α-aluminium oxide, Zr substitutional on Al (Zr_Al), net spin 1 μB at charge 0 and 2 μB at charge -1 by HSE06 (remark: such barriers missed their lab check, and real ones can be far lower) -> classical capture barrier from the configuration-coordinate curves (electron capture at charge 0) 0.03 eV, Marcus capture barrier (electron capture at charge 0) 0.03 eV
gallium(III) nitride (GaN), F-Fe pair (F_i–Fe_Ga), net spin 3 μB at charge +1 and 4 μB at charge 0, in a metastable form at charge 0 by r2SCAN (remark: the same atoms are lower as another defect; may be a broken-symmetry spin state; the pair isn't bound at some charges; such barriers missed their lab check, and real ones can be far lower) -> classical capture barrier from the configuration-coordinate curves (electron capture at charge +1) 1.01 eV